At the GGA-PBEsol level, MgZn4O5 (R3m) shows a hole effective mass (harmonic mean over directions) of 0.551 m0, a G_VRH of 40.94 GPa, an isotropic Young's modulus in the Voigt–Reuss–Hill (VRH) scheme of 111.9 GPa, an elastic stiffness coefficient c11 of 214.7 GPa and an elastic stiffness coefficient c12 of 111.7 GPa.

According to r2SCAN+rVV10, ScNbPSe2 (R3m) (on the lattice of ScNbPTe2) has a calculated band gap of 0.00 eV.